DFT results

1. C31H16Br2N9 [P-1, #2], at 3 GPa: B1WC computed smallest direct gap 0.471 eV